First-principles data

Compound; System; Theory; Remark; Quadrupole coupling C_Q of ⁷¹Ga [MHz]
amorphous InGaZnO4 (cooled at 3 K/ps); "Ga atom (bonded to 4 O; 3.90 Å from the defect) at interstitial H (charge -1; as a hydroxyl; nearest metals Ga at 2.5 Å, Zn at 2.5 Å, In at 2.6 Å, In at 2.6 Å and Zn at 3.3 Å)"; HSE06 on r2SCAN geometries; "such values missed their lab check; a learned potential made the glass; it may ionize in a larger cell; metals trap two of the electrons, and in HSE06 such forms are almost never as stable as charge +1"; 18.7